Computed values

I-42d AgAlS2(101) on Pm-3m SrTiO3(110)
functional: r2SCAN+rVV10 with HSE06 band edges
Ev(AgAlS2) - Ev(SrTiO3): 1.14 eV
Ec(AgAlS2) - Ec(SrTiO3): 0.998 eV

film of rhombohedral La4Ti3O12(10-14) on B2 TlCl(100)
functional: r2SCAN+rVV10 with HSE06 band edges
Ev(La4Ti3O12) - Ev(TlCl): -0.463 eV
Ec(La4Ti3O12) - Ec(TlCl): 1.77 eV

R-3m KLaO2(0001) on R-3m RbNdSe2(0001)
functional: r2SCAN+rVV10 with HSE06 band edges
remark: 4f levels left out
Ev(KLaO2) - Ev(RbNdSe2): -0.752 eV
Ec(KLaO2) - Ec(RbNdSe2): 1.87 eV

Fd-3m Ge(100) on P63mc BeO(10-10)
functional: r2SCAN+rVV10 with HSE06 band edges
Ev(Ge) - Ev(BeO): 4.70 eV
Ec(Ge) - Ec(BeO): -4.22 eV

film of rhombohedral InF3(01-12) on tetragonal AlGaAs2(100) [zincblende (110)]
functional: r2SCAN+rVV10 with HSE06 band edges
Ev(InF3) - Ev(AlGaAs2): -5.60 eV
Ec(InF3) - Ec(AlGaAs2): -0.911 eV

film of hexagonal BN(0001) on orthorhombic MgB4(100)
functional: r2SCAN+rVV10 with HSE06 band edges
Ev(BN) - Ev(MgB4): -4.28 eV
Ec(BN) - Ec(MgB4): 0.560 eV

film of tetragonal CuInS2(101) on cubic ZnTe(110)
functional: r2SCAN+rVV10 with HSE06 band edges
Ev(CuInS2) - Ev(ZnTe): -0.199 eV
Ec(CuInS2) - Ec(ZnTe): -1.04 eV

Fdd2 Ba3P4(110) on Fd-3m MgRh2O4(100)
functional: r2SCAN+rVV10 with HSE06 band edges
Ev(Ba3P4) - Ev(MgRh2O4): 1.01 eV
Ec(Ba3P4) - Ec(MgRh2O4): -1.03 eV

film of hexagonal GaS(0001) on tetragonal CuGaS2(101)
functional: r2SCAN+rVV10 with HSE06 band edges
Ev(GaS) - Ev(CuGaS2): -0.904 eV
Ec(GaS) - Ec(CuGaS2): -0.810 eV

P4/nmm Ba2OTe(001) on Fm-3m TmN(100)
functional: r2SCAN+rVV10 with HSE06 band edges
remark: 4f levels left out
Ev(Ba2OTe) - Ev(TmN): -0.665 eV
Ec(Ba2OTe) - Ec(TmN): 0.815 eV

film of trigonal Pr2O2S(0001) on hexagonal WSe2(0001)
functional: r2SCAN+rVV10 with HSE06 band edges
remark: 4f levels left out
Ev(Pr2O2S) - Ev(WSe2): -0.757 eV
Ec(Pr2O2S) - Ec(WSe2): 1.70 eV

film of rhombohedral Ba2NF(0001) on M'-type GdTaO4(010)
functional: r2SCAN+rVV10 with HSE06 band edges
remark: 4f levels left out
Ev(Ba2NF) - Ev(GdTaO4): 3.83 eV
Ec(Ba2NF) - Ec(GdTaO4): 0.0631 eV